Simulation summary

Task: estimate the DFT (PBEsol) result for zinc-blende SiGe (space group F-43m) (+2.25% uniaxial strain along [110]).
Answer: lowest optical phonon at the zone centre (negative if imaginary) 396.1 cm⁻¹, mean lattice thermal conductivity at 300 K 104.4 W/(m K) and mean lattice thermal conductivity at 300 K with a single isotope of each element 145.4 W/(m K)

Q: What does PET-OMat-S (machine-learned potential) give for Nb2RuNi (space group P4/mmm, #123) (in the unit cell of W2RuNi)?
A: The lowest optical phonon at the zone centre (negative if imaginary) is 120.8 cm⁻¹.

Task: estimate the r2SCAN meta-GGA result for Sn3Ge2Si3 (space group P3m1, #156).
Answer: lowest optical phonon at the zone centre (negative if imaginary) 36.50 cm⁻¹

Task: estimate the DFT (PBEsol) result for Mg2Cd2HgTe5 (space group Imm2, #44) (-1.6% (100) biaxial strain).
Answer: lowest optical phonon at the zone centre (negative if imaginary) 21.39 cm⁻¹

Q: What does r2SCAN meta-GGA give for InTeS (space group Cmcm, #63) (external pressure of 4.5 GPa)?
A: The lowest optical phonon at the zone centre (negative if imaginary) is -27.29 cm⁻¹.

Q: What does N12 give for RhPdZnAl (space group P4mm) (at 6 GPa)?
A: The lowest optical phonon at the zone centre (negative if imaginary) is 126.9 cm⁻¹.

Task: estimate the DFT (PBEsol) result for Ta5NbC4 (space group P4/m, #83).
Answer: lowest optical phonon at the zone centre (negative if imaginary) 88.80 cm⁻¹

Q: What does PET-MAD-S 1.6 (machine-learned potential) give for WTi3CN (space group Amm2, #38)?
A: The lowest optical phonon at the zone centre (negative if imaginary) is 88.91 cm⁻¹.